Calculations on K2ScP2S7 (P-1) with r2SCAN+rVV10 yield an electron effective mass mn* (density of states) of 4.0 m0, a conduction band effective density of states Nc at 300 K of 2e+20 per cm³, an energy distance from the lowest conduction band to the next of 0.09 eV, a hole effective mass of 4.1 m0, a hole DOS mass mdh of 4.7 m0 and a hole effective density of states (Nv) at 300 K of 2.6e+20 per cm³.
Calculations on NaEuP2O7 (P21/c) with hybrid DFT (HSE06) yield a calculated lowest direct bandgap of 3.00 eV.
Calculations on FeEuCsO3 (Cmcm) with r2SCAN+U yield a ⟨μ_spin(Eu)⟩ including induced moments of 6.81 μ_B and a ⟨μ_spin(Fe)⟩ including induced moments of 4.81 μ_B.
Calculations on Ti2AlTe4 (C2/m) with DFT (r2SCAN) yield an absolute value of the spin moment μS at the Ti site (SOC included) of 1.14 μ_B and a spin contribution to the total magnetic moment with SOC of 2.76 μB per formula unit.
Calculations on Ca6SbO8 (Fm-3m) with DFT (r2SCAN) yield a volume per atom of 14.6 Å^3/atom.
With DFT (r2SCAN), we obtain for W3ZrRb2O12 (C2) an electron effective mass mn* (density of states) of 4.7 m0, a conduction band effective density of states Nc at 300 K of 2.5e+20 per cm³, an energy distance from the lowest conduction band to the next of 0.60 eV, a hole effective mass of 3.2 m0, a hole DOS mass mdh of 6.9 m0 and a hole effective density of states (Nv) at 300 K of 4.6e+20 per cm³.
Calculations on Ti8MgO16 (P1) with r2SCAN+U yield a volume per atom of 10.8 Å^3/atom.
With DFT (r2SCAN), we obtain for Mn2Yb (Ama2) a 5d orbital population per Yb atom (occupied states) of 2.3, a band center ε_5d − EF of occupied Yb states of -2.06 eV, a 4f orbital population per Yb atom (occupied states) of 13.7, a band center ε_4f − EF of occupied Yb states of -0.43 eV, a 3d orbital population per Mn atom (occupied states) of 5.5 and a band center ε_3d − EF of occupied Mn states of -3.43 eV.
Calculations on Ba2PaAmO6 (R-3m) with DFT (r2SCAN) yield a mh* (ab plane) of 12 m0.
Calculations on Ir3YB4 (P6_3/m) with DFT (r2SCAN) yield a Re εr at 633 nm wavelength of 21 and an imaginary dielectric function ε2(633 nm) of 18.
Calculations on In2Ca4N (I4_1/amd) with DFT (r2SCAN) yield a plasma energy ħω_p of 2.55 eV, an rms band velocity at the Fermi level of 4.51 ×10⁵ m/s, a bulk resistivity × electron mean free path of 36.6 ×10⁻¹⁶ Ω m², a minimum plasma frequency of 1.44 eV, a ħω_p (max) of 2.95 eV and a ρ0λ along the best axis of 27.0 ×10⁻¹⁶ Ω m².
Calculations on RuCuO4 (P2_1/c) with DFT (r2SCAN) yield an enthalpy of formation of -0.85 eV/atom.